Computed values

Formula, Space group, Method, Result
hexagonal Ni-In compound Ni9In5, P-6m2, DFT-r2SCAN, density 9.05 g/cc; energy above the lowest-energy combination of other phases 45 meV atom⁻¹; cohesive energy 3.96 eV/atom; total DOS at the Fermi energy 0.60 per eV per atom
tetragonal Co5O4(PO4), I-4m2, DFT-r2SCAN, density 5.40 g/cc; cohesive energy 4.97 eV/atom